Simulation summary

| Crystal | Symmetry | System | experimental value | Functional | Remark | Result |
|---|---|---|---|---|---|---|
| zinc-blende BeSe | F-43m | neutral Se interstitial, 32-atom cell | undoped BeSe (adamantine, F-43m): band gap 4.3 eV (300 K) | PBE0 | - | theoretical widest gap in the density of states around EF 3.252 eV; theoretical HOMO-LUMO gap 3.252 eV |
| MgPb | P4/mmm | - | - | LDA | - | electronic density of states near the Fermi level (within about 0.2 eV) 0.417 states/eV per atom; avg. Fermi velocity vF 12.84 10⁵ m/s |
| Ga3PAs2(1 0 0) surface | Imm2, #44 | thickness t = 7.9 Å | - | revPBE+D3(BJ) | doubtful: it includes the strain energy of another functional's geometry | surface energy σ 1.00 J/m² |
| antimony telluride | R-3m, #166 | sheet, 2-layer | - | HSE06 | - | electron affinity 4.24 eV |